hybrid DFT (HSE06) run on hexagonal lanthana in P-3m1, No. 164, Cr at the La position, charge state +1, S = 1, approximately C_3v symmetry finished: net spin on all the Cr atoms = 1.90 electrons, net spin on all the La atoms = 0.01 electrons, net spin on all the O atoms = 0.09 electrons